Simulation summary

Pd on In2AsP(001)
functional: r2SCAN with HSE06 band edges
remark: this method failed a lab check: a barrier's change between two contacts on one III–V crystal; this method failed a lab check: a barrier's change between two nitrides or other such compounds on Si or Ge
Schottky barrier to the conduction band: -0.113 eV
Schottky barrier to the valence band: 0.864 eV

Cu on top of AlSb (001)
functional: r2SCAN with HSE06 band edges
remark: this method failed a lab check: a barrier's change between two contacts on one III–V crystal; this method failed a lab check: a barrier's change between two nitrides or other such compounds on Si or Ge
Schottky barrier to the conduction band: 0.924 eV
Schottky barrier to the valence band: 0.647 eV
experiment: Cu on AlSb: Schottky barrier for holes 0.44 eV (p-type)